DFT results

| compound | space group | functional | net spin moment [Bohr magnetons per atom] |
|---|---|---|---|
| Sr3H4(BH4)2 | C2/c | r²SCAN | 0.00 |